Calculated properties

The (010) surface of K2PbSeTe [P21/m] (6.8 Å film) was studied in HSEsol, where its electron affinity equals 1.86 eV.
Ca$_{6}$VO$_{8}$ [I4/mmm, no. 139] was studied in DFT (PBEsol), where its lattice constant a equals 6.599 Å and its lattice constant c equals 9.333 Å.
Within rev-vdW-DF2, a neutral S vacancy (site 2 of 4) in a sheet of Sn$_{2}$PtS$_{4}$Se$_{2}$ (27-atom cell) is found to have a calculated widest gap near the Fermi level of 0.528 eV and a calculated gap between filled and empty levels of 0.528 eV.
NaAgZn$_{2}$In$_{2}$S$_{6}$ [Pm, no. 6] was studied in r2SCAN meta-GGA, where its mean electron mass equals 0.20 electron masses.
SnWSe4 [P2/m] was studied in LDA+SOC (remark: doubtful: it includes the strain energy of another functional's geometry), where its energy of mixing from SnSe2 and WSe2 in the P-3m1 structure equals 51.41 meV/atom.
Within r2SCAN+rVV10, a Si substitutional on C in tetragonal YC$_{2}$ (1 in 16) is found to have a density of states within about 0.4 eV of the Fermi level of 0.254 states/eV per atom.
Within DFT (PBEsol), the (100) surface of InGa2As2Sb [Imm2] (8.4 Å film) is found to have an ionization potential of 4.76 eV.
Within HSEsol, La$_{6}$Sb$_{2}$AsTe$_{3}$ [P$\bar{1}$, no. 2] is found to have a density of states within about 0.4 eV of the Fermi level of 0.348 states/eV per atom.
Within MACE-MPA-0 (machine-learned potential), MgZrRhZn [F-43m] is found to have a lowest optical phonon at the zone centre (negative if imaginary) of 97.16 cm⁻¹.
Y2CS [R-3m] was studied in r2SCAN meta-GGA, where its lattice constant a equals 3.720 Å and its lattice constant c equals 19.07 Å.
Within r2SCAN meta-GGA, a (010) slab of Sc$_{5}$ZrSb$_{6}$ [C2/m, no. 12] (6.1 Å film) is found to have a work function of 4.02 eV.
A neutral Nb antisite on the Hf site in HfZr$_{3}$NbN$_{5}$ [I4mm, no. 107] (50-atom cell) was studied in HSE06 hybrid DFT (remark: doubtful: the cells may differ in a second way, such as a distortion that only some of them made, so their differences needn't come from the stated change), where its density of states within about 0.4 eV of the Fermi level equals 0.270 states/eV per atom.
Within r2SCAN meta-GGA, a neutral N-on-C antisite in Mg2Zr4CN [P-3m1] (32-atom cell) is found to have a density of states within about 0.4 eV of the Fermi level of 0.579 states/eV per atom.
A (100) slab of Fe$_{4}$Pd$_{4}$Ni$_{5}$ [I4/m, no. 87] (14.0 Å film) was studied in DFT (PBEsol), where its work function equals 4.63 eV.
Within DFT (PBEsol), Mg$_{2}$La$_{3}$In [P4/mmm, no. 123] is found to have an elastic constant C33 of 49.19 GPa, an elastic constant C44 of 36.87 GPa and a Poisson's ratio (Hill average) of 0.283.
Within N12-SX, a (100) slab of CsAlH$_{2}$ [Cmcm, no. 63] (11.9 Å film) is found to have an ionization potential of 2.27 eV.